Computed values

According to MS1, W substituting for Mo in Nb3MoRu (C2/c) (1 in 6) has a near-Fermi-level density of states (DOS, window half-width ≈ 0.4 eV) of 0.488 states/eV per atom.
According to vdW-DF2, a neutral Fe vacancy (Vac(Fe)) (site 3 of 6) in orthorhombic VFe14Ir intermetallic (Cmmm) (32-atom cell) (remark: doubtful) has a near-Fermi-level density of states (DOS, window half-width ≈ 0.4 eV) of 0.995 states/eV per atom, a spin polarisation near the Fermi level of 4.19 %, a total spin moment per cell of 58.18 μB and a maximum atom-resolved spin moment of 2.409 μB.